Computed values

tetragonal Y₄Ir₂AgAuC₂ (#139)
functional: TPSS
remark: doubtful: it includes the strain energy of another functional's geometry
formation energy: -0.65 eV per atom

trigonal SrAl₂SiSn (#156)
functional: PBEsol
resistivity times mean free path, ρλ (in the basal plane): 31.90 10⁻¹⁶ Ω m²
resistivity times mean free path, ρλ (along c): 107.3 10⁻¹⁶ Ω m²
Poisson's ratio (Hill average): 0.328
longitudinal speed of sound in a polycrystal: 4.528 km/s
transverse speed of sound in a polycrystal: 2.293 km/s
elastic Debye temperature: 262.9 K